First-principles data

Bi2S3, sheet by PBE+D3(BJ) → VBM depth below vacuum 6.42 eV